{"formula": "Ti4Pt4Ge3Si", "sg": "Amm2, orthorhombic", "xc": "DFT (r2SCAN)", "lowest q = 0 optical phonon frequency ν_opt (minus sign if imaginary) [1/cm]": 89.06, "isotropic average of the lattice thermal conductivity tensor at 300 K [W m-1 K-1]": 21.85, "lattice thermal conductivity (κ_xx + κ_yy + κ_zz)/3 at 300 K with one isotope per element [W m-1 K-1]": 22.27}
{"formula": "CsMgN3O6", "sg": "R3", "xc": "DFT (PBEsol)", "lowest q = 0 optical phonon frequency ν_opt (minus sign if imaginary) [1/cm]": 80.84, "⟨ε_∞⟩": 2.934, "isotropically averaged refractive index n(λ → ∞)": 1.713, "linear birefringence (e-ray index minus o-ray index)": -0.033}
{"formula": "LaAlF6", "sg": "Fm-3m, cubic", "xc": "r2SCAN+D3(BJ)", "lowest q = 0 optical phonon frequency ν_opt (minus sign if imaginary) [1/cm]": -36.63, "⟨ε_∞⟩": 1.906, "isotropically averaged refractive index n(λ → ∞)": 1.381, "linear birefringence (e-ray index minus o-ray index)": 0.000}
{"formula": "Y2TeSeF2", "sg": "C2/m, monoclinic", "xc": "DFT (PBEsol)", "lowest q = 0 optical phonon frequency ν_opt (minus sign if imaginary) [1/cm]": 32.15}
{"formula": "SnMgSe2", "sg": "P63mc, hexagonal", "xc": "DFT (LDA)", "remark": "doubtful: the differences between the cells may be largely numerical noise or rounding", "lowest q = 0 optical phonon frequency ν_opt (minus sign if imaginary) [1/cm]": 16.78}
{"formula": "TaWSi2As2", "sg": "P4mm, tetragonal", "xc": "DFT (PBEsol)", "lowest q = 0 optical phonon frequency ν_opt (minus sign if imaginary) [1/cm]": 114.2}
{"formula": "GaAlBAs3", "sg": "Imm2, orthorhombic", "xc": "DFT (LDA)", "lowest q = 0 optical phonon frequency ν_opt (minus sign if imaginary) [1/cm]": 79.77}
{"formula": "SnCdSeTe", "sg": "P63mc, hexagonal", "xc": "rVV10", "lowest q = 0 optical phonon frequency ν_opt (minus sign if imaginary) [1/cm]": 12.04}